At the DFT-PBEsol level, tetragonal V₂Ir₃Ga (#123) shows a mean atomic volume of 13.6 Å³ per atom.

According to SOGGA, tetragonal MgTi₂Pt₃ (#123) has a density of states N(E) averaged over approximately E_F ± 0.2 eV of 0.782 states/eV per atom.

According to vdW-DF2, Ga2TeSe (P-6m2) (-1.2% uniaxial strain along [11-20]) has a mean atomic volume of 31.3 Å³ per atom.

At the DFT-HSE06 level, cubic NiZnTe (#216) shows a calculated band-gap energy of 0.00 eV.